DFT results

Na3BaSr2P3 (space group Amm2)
functional: r2SCAN+SOC
formation energy: -0.98 eV per atom

ordered In0.5Al0.5P0.75Sb0.25 (space group Amm2)
functional: PET-OMAD-S (machine-learned potential)
formation energy: -0.25 eV per atom

ordered In1.5Ga0.5NAs (space group Fmm2)
functional: GGA-PBEsol
formation energy: 0.03 eV per atom

Zr2GaBi (space group Amm2)
functional: GGA-PBE
remark: doubtful: it includes the strain energy of another functional's geometry
formation energy: -0.36 eV per atom